DFT results

crystal & space group & system & theory & remark & result \\
\hline
amorphous indium gallium zinc oxide with an atomic ratio of In:Ga:Zn = 5:1:3 & - & O atom (bonded to 3 In and 1 Zn; 3.48 Å from the defect) at an O vacancy holding one H (charge +1; as H on metal; the missing O was bonded to 2 In and 1 Zn; nearest metals In at 2.1 Å, In at 2.1 Å, Zn at 2.2 Å, In at 3.2 Å and Zn at 3.2 Å) & r2SCAN & not checked against measurements; a learned potential made the glass; without the cell's charged background, about 0.2 eV higher per unit of positive charge; with the core hole its sign may differ & initial-state O 1s core-level binding energy shift relative to the O average in the defect-free film -0.10 eV; defect-induced initial-state shift in the O 1s binding energy of the same atom -0.04 eV \\
β-Si3N4(0001) with 6.0 F and 6.0 NH per nm² & - & C atom (in C4H10AlO; bonded to H, O and 2 C) of reacted AlMe2(OiPr) (split into C4H10AlFO (with F from the slab, on F) and CH3 (on Si)), coverage 0.67 per nm² & HSE06 ΔSCF on r2SCAN+rVV10 geometries & not checked against measurements; other products may be lower & C 1s CLS (zero at C attached to H, O and 2 C in gas-phase Me2AlOiPr) -0.61 eV \\
clean tungsten (110) surface & - & reaction Mo(PhEt)2 → C16H19Mo* + H* (by C-H scission; Mo(PhEt)2 = bis(ethylbenzene)molybdenum), 1.13 nm² supercell & rev-vdW-DF2//r2SCAN+rVV10 & r2SCAN+rVV10 missed its lab check on barriers; a lower, reacted state exists; crowded by its periodic images; the adsorbed molecule has a nearly broken bond & energy barrier with respect to the adsorbed state 0.82 eV \\
InGaZnO$_{4}$ & P2/m & Zn antisite on the Ga site next to substitutional Al on the Ga site, Ga and Zn ordered in rows, charge 0, spin 1/2, about Cs symmetry, nucleus: In with 6 O at 2.15 to 2.23 Å, 4.42 Å from the atom with the most spin, mean of 2 alike & HSE06 & the isotropic part lacks core polarization & ¹¹⁵In hyperfine A-tensor eigenvalue with the smallest absolute value -13.6 MHz; intermediate-magnitude principal value of the ¹¹⁵In hyperfine tensor -15.3 MHz; largest-magnitude principal component of the indium-115 hyperfine interaction -15.5 MHz \\